According to DFT (r2SCAN), the TiNbMo4Ru2 (11-20) surface in R-3m, no. 166 (slab thickness = 4.4 Å) has a mean distance to the nearest neighbour of 2.518 Å, a distance between the film's outermost nuclei of 2.344 Å and a shortest distance between two atoms of 2.467 Å.
At the MS0 level, the (100) surface of LaIr2GeP in P4/nmm (8.3 Å film) (remark: doubtful: it includes the strain energy of another functional's geometry) shows a surface energy of 1.24 J/m2.
At the DFT (PBEsol) level, the (010) surface of HfMoSb4 in Cm (3.6 Å film) shows a surface energy of 1.12 J/m2.
At the PET-OMat-S (machine-learned potential) level, Ag2In2STe3 in C2 shows a formation energy of -0.32 eV/atom.
According to TM, a palladium-on-gallium substitution (Pd_Ga) in MAX-phase Mo2GaC (substituted fraction x = 1/8) (remark: doubtful: it includes the strain energy of another functional's geometry) has a substitution energy of 0.58 eV.
According to HSE12s, the SrCa2Zn2Si2 (11-20) surface in R-3m, no. 166 (slab thickness = 10.4 Å) has a work function of 3.29 eV.
At the DFT (r2SCAN) level, a neutral titanium vacancy (V_Ti) in TiIrCo2 in P4/mmm, no. 123 (32-atom host supercell, chemical potentials taken from the elemental phases) (remark: doubtful: a missing or small moment may come from starting with too little spin, or none) shows a formation energy of 4.82 eV.
According to DFT (PBEsol), a cobalt-on-iridium substitution (Co_Ir) in Ca3Ir2Ge4 in C2/m, no. 12 (substituted fraction x = 1/8) has a lattice constant a of 10.87 Å, a lattice constant b of 4.282 Å, a lattice constant c of 8.106 Å, a mean distance from the doped site to its 4 nearest neighbours of 2.342 Å and a change in volume per atom of -0.716 %.
At the DFT (PBEsol) level, ScAg8Zn2 in C2/m, no. 12 shows a calculated band gap of 0.00 eV.
At the r2SCAN+rVV10 level, the B2 iron monosilicide (110) surface (slab thickness = 9.7 Å) shows a work function of 5.05 eV.
According to mBEEF, Fe5Si3 in Im-3m, no. 229 has a calculated band gap of 0.00 eV. In the lab, Fe5Si3 (P63/mcm) shows a band gap of 0 eV (metallic, no gap).
According to HSEsol, the (010) surface of K2PbSeTe in P21/m (6.8 Å film) has an ionization potential of 4.31 eV.